Q: What does PET-OMat-S (machine-learned potential) give for Co4Fe4Pd3PtNi4 in C2/m?
A: The bulk modulus K is 168 GPa.

Task: estimate the r²SCAN+rVV10 result for a neutral Cs vacancy (V_Cs) in Cs2KMoF6 in Fm-3m (30-atom supercell, referenced to the pure elements) (remark: doubtful: it includes the strain energy of another functional's geometry).
Answer: ΔEf 3.27 eV

Task: estimate the PBEsol+DMFT result for TiCo in Pm-3m.
Answer: long-time d-shell moment in the paramagnet (maximum over sites) 0.420 μB and largest unscreened (instantaneous) d-shell local moment 1.626 μB

Q: What does r²SCAN+SOC give for Sr2Mg5In3 in P-4m2?
A: The electronic density of states near the Fermi level (within about 0.4 eV) is 0.443 states/eV per atom.